Simulation summary

Q: What does r2SCAN give for the Σ25 (534)[11-2] symmetric tilt grain boundary in CsCl-type IrAl?
A: The d_min(Al-Al) is 2.47 angstrom, the shortest Al-Ir contact is 2.44 angstrom and the d_min(Ir-Ir) is 2.57 angstrom.

Task: estimate the rev-vdW-DF2 result for orthorhombic Al3Ni5 (space group Cmmm, orthorhombic).
Answer: nearest-neighbor Al-Al distance 2.804 angstrom, nearest Al–Ni separation 2.386 angstrom and nearest-neighbor Ni-Ni distance 2.493 angstrom

Task: estimate the r2SCAN result for the Σ29 (520)[001] symmetric tilt grain boundary in fcc Al.
Answer: d_min(Al-Al) 2.51 angstrom

Task: estimate the r2SCAN result for the Σ5 (001) twist grain boundary in L12 Al3Sc.
Answer: d_min(Al-Al) 2.59 angstrom, shortest Al-Sc contact 2.82 angstrom and d_min(Sc-Sc) 3.96 angstrom

Task: estimate the r2SCAN result for the Σ9 (552)/(-1-12)[1-10] asymmetric tilt grain boundary in CsCl-type NiAl (remark: may depend on the cell's size).
Answer: d_min(Al-Al) 2.53 angstrom, shortest Al-Ni contact 2.23 angstrom and d_min(Ni-Ni) 2.38 angstrom

Q: What does r2SCAN give for the Σ43 (335)[1-10] symmetric tilt grain boundary in CsCl-type RhAl?
A: The d_min(Al-Al) is 2.41 angstrom, the shortest Al-Rh contact is 2.42 angstrom and the d_min(Rh-Rh) is 2.69 angstrom.

Q: What does rev-vdW-DF2 give for MoAl5 (space group P6322)?
A: The nearest-neighbor Al-Al distance is 2.746 angstrom and the nearest Al–Mo separation is 2.746 angstrom.

Q: What does r2SCAN give for the Σ9 (114)[1-10] symmetric tilt grain boundary in CsCl-type RuAl?
A: The d_min(Al-Al) is 2.73 angstrom, the shortest Al-Ru contact is 2.41 angstrom and the d_min(Ru-Ru) is 2.56 angstrom.